Simulation summary

Calculations on a neutral Cu vacancy in vulcanite (CuTe) (space group Pmmn) (32-atom cell, Cu-rich) with MACE-MPA-0 (machine-learned potential) (remark: doubtful: it includes the strain energy of another functional's geometry) yield an energy of formation of 0.23 eV.